Computed values

Li2IrOsO6 (R3, no. 146) by PET-OMat-S (machine-learned potential) -> shear modulus (Hill average) 76.58 GPa, Young's modulus (Hill average) 197.3 GPa, elastic constant C11 260.3 GPa, elastic constant C12 71.80 GPa, elastic constant C13 126.4 GPa, elastic constant C33 230.4 GPa
EuPbS2 (R-3m, no. 166) by SevenNet-0 (machine-learned potential) -> shear modulus (Hill average) 24.51 GPa, Young's modulus (Hill average) 62.95 GPa, elastic constant C11 79.53 GPa, elastic constant C12 26.96 GPa, elastic constant C13 38.32 GPa, elastic constant C33 71.60 GPa